DFT results

* OH-terminated α-cristobalite SiO2(101) bearing 4.9 single Si–OH groups per square nanometer, surface O atom (bonded to H and Si, and to Hf of the adsorbate; level with the adsorbate-free surface's top heavy atom) beside the adsorbed product of the step Hf-O-H* + ZrCl4 → Hf-O-ZrCl3* + HCl (earlier: HfCl4 binds at O-H and loses Cl as HCl, then H2O replaces the grafted group's Cl with OH, releasing HCl (three times)), coverage 0.61 per nm²: r2SCAN ΔSCF on r2SCAN+rVV10 geometries (remark: its lab check passed, but had no case like this; the product may have lower forms) BE(O 1s) relative to E_vac of the surface prior to adsorption (single-line experimental calibration) 539.84 eV, XPS chemical shift of O 1s from the substrate component 1.87 eV, O 1s initial-state shift vs. the substrate line 1.73 eV, final-state contribution to the O 1s core-level shift relative to the substrate peak 0.14 eV